ωB97X-D3(BJ) run on saddle point for the gas-phase MoOCl4 + HI → MoOCl3I + HCl protonolysis reaction, singlet-state reaction finished: absolute value of the imaginary frequency = 362 cm-1, net charge of the first reactant fragment from Hirshfeld population analysis = -0.12 e
r2SCAN with half a core hole run on amorphous InGaZnO4 (cooled at 270 K/ps), O atom (neighbours Zn at 1.89 Å (which has 4 O), Zn at 2.00 Å (4 O), Zn at 2.02 Å (4 O), In at 2.23 Å (6 O)), defect-free, quenched sample 1, 1 eV broadening, energy scale calibrated to ZnO's measured peak (remark: such values missed their lab check; a learned potential made the glass) finished: E_onset (O K-edge, σ = 0.25 Mb) = 532.12 eV, intensity-weighted mean energy of the O K-edge absorption (528–548 eV) = 538.67 eV, position of the 1st of 3 absorption peaks at the O K edge = 535.2 eV, O K-edge XAS peak position (peak 2 of 3) = 538.7 eV, energy of the 3rd of 3 peaks in the O K-edge XAS spectrum = 546.0 eV
transition-state theory on rev-vdW-DF2//r2SCAN+rVV10 run on amorphous SiO2 with 4.1×10¹⁴ OH/cm², reaction O-H* + RuCpEt(CO)2 → O-RuEt(CO)2* + CpH (RuCpEt(CO)2 = dicarbonyl(cyclopentadienyl)(ethyl)ruthenium) at a full inhibitor layer of (dimethylamino)trimethylsilane (bound by SiMe3(NMe2) + H* → SiC3H9* + C2H7N; 2.8 per nm²), at a gas pressure of 10 Pa, in a 1.45 nm² simulation cell (remark: not checked against measurements; a higher saddle may lie on the way; an unconfirmed saddle; one patch of a glass that a learned potential made; the separated products may be too high; the slab has a lower form; with estimated vibrations) finished: lg(r_net / s⁻¹) per site, competing pathways excluded, T = 150 °C = -36.2, lg(r_net / s⁻¹) per site, competing pathways excluded, T = 250 °C = -29.7, lg(r_net / s⁻¹) per site, competing pathways excluded, T = 350 °C = -25.2
r2SCAN+rVV10 run on a 5-atom Co cluster on bare β-Si3N4(0001), lowest form found, unreacted with the surface (remark: this method missed its lab check; the surface is metastable, as it has a lower form; the reference is hcp Co, though this method puts fcc lower) finished: energy per atom above the bulk-metal reference = 0.45 eV
r2SCAN+rVV10 run on SiMe3(OMe) adsorbed on bare Si(100), with buckled dimers (p(2×2)), coverage 0.85 per nm², reacted: split into SiC3H9O (on Si) and CH3 (on Si), 1 C-O bond opened (remark: this method missed its lab check; other products may be lower) finished: adsorption energy of the reacted state relative to the gas-phase molecule (negative if exothermic) = -4.30 eV
harmonic transition-state theory on rev-vdW-DF2 run on SiH2F2* → SiHF2* + H* on Ru(0001) (remark: this method missed its lab check on barriers; it probably has a faster way to split; no saddle was found on the path; a reactant or product has no intact minimum) finished: log₁₀(k_−1/s⁻¹), reverse step, per site with θ = 1 for each reacting adsorbate, T = 300 °C = -6.5
r²SCAN run on monoclinic HfO2, defect pair of a substitutional carbon impurity at the oxygen site and a substitutional zirconium impurity at the hafnium site, charge +4, at a 3-fold site of O, C1 symmetry, local vibrational mode: the 2nd highest of 3, mainly a stretch of O-C (remark: its lab check passed, but had no case like this) finished: vibrational frequency in the harmonic approximation = 1184 cm-1, harmonic LVM frequency (defect carbon as ¹³C instead of ¹²C) = 1153 cm-1, harmonic frequency ω with an O atom 1.32 Å away from the defect's C labeled as ¹⁸O instead of ¹⁶O = 1166 cm-1
CCSD(T)//PBE0-D3(BJ) run on gas-phase reaction Al(iPr-amd)I2 → Al(CH3)I2 + CH3CH(CH3)NC(CH3)NCHCH3, iPr-amd: N,N'-diisopropylacetamidinate (remark: the same calculation in ωB97M-V missed its lab check on main-group barriers; the saddle lies below the separated products; a bond opens before this saddle, over an unknown barrier) finished: ΔH‡_298 (single step) = 266.5 kJ/mol